Computed values

Task: estimate the PW6B95-D3(BJ)//ωB97X-D3(BJ) result for the gas-phase reaction Si(CH3)3(N(CH3)2) + Si(OH)3(Si(OH)3) → Si(CH3)3(Si(OH)3) + Si(OH)3(N(CH3)2) (second reactant: a molecular model of an oxygen vacancy, which is an Si-Si bond; surface modeled: silica) (remark: not checked against measurements; part of the path wasn't followed, so the barrier may be higher).
Answer: H(TS) − H(separated reactants) at 298 K on the singlet (S = 0) surface 98.5 kJ mol⁻¹

Task: estimate the B2GP-PLYP-D3(BJ)//ωB97X-D3(BJ) result for gaseous TaO2I (name: iododioxotantalum) (remark: not checked against measurements; probably a little low, as the bonds to iodine come out too short).
Answer: EA (vertical) 2.49 eV and vertical photodetachment energy of the anion 2.81 eV